Simulation summary

| crystal | system | theory | result |
|---|---|---|---|
| [Ga(C$_{4}$H$_{5}$NO$_{4}$)(H$_{2}$O)$_{3}$]+ in aqueous media | octahedral, singlet, ligand bound by 1 amine N and 2 carboxyl O; ligand, in any protonation state: L-aspartate | B3LYP-D4/C-PCM with no outer waters | shortest Ga–O(carboxyl) bond length 1.945 Å; greatest interatomic distance between gallium and a carboxyl oxygen bonded to it 1.969 Å; distance from the Ga center to the coordinated amine nitrogen 2.041 Å; length of the shortest Ga–OH₂ bond 2.027 Å; d$_{max}$(Ga–OH2) 2.039 Å |
| aqueous species Ga(C$_{3}$H$_{2}$O$_{4}$)$_{2}$(H$_{2}$O)$_{2}$⁻ | octahedral, singlet, ligand bound by 4 carboxyl O; ligand, in any protonation state: malonate | B3LYP-D4/C-PCM with no outer waters | shortest Ga–O(carboxyl) bond length 1.941 Å; greatest interatomic distance between gallium and a carboxyl oxygen bonded to it 1.953 Å; Ga–OH₂ distance 2.091 Å |